First-principles data

crystal	system	theory	remark	share of the named motion in the band [%]
Ru(0001) surface with a (2×2) overlayer of O in hcp hollows at 0.25 ML coverage	band of the bend of CH bonded to two C and Ru (mixed with the C-C stretch of CH bonded to two C and Ru; the highest in wavenumber of 7 such; 2 modes per cell) at the reacting site after the step RuCp2 → Ru(C5H5)* + C5H5*, cell area 1.0 nm²	r2SCAN+rVV10	the product may have lower forms	61
Q³ α-cristobalite SiO$_{2}$(101) surface (4.9 SiOH nm⁻²)	band of the torsion of OH bonded to Si (mixed with the bend of OH bonded to Si; one mode per cell) at the reacting site after the step O-HfI3* + NH3 → O-HfI2(NH2)* + HI (earlier: HfI4 binds at O-H and loses I as HI), cell area 1.6 nm²	r2SCAN+rVV10	the product may have lower forms	56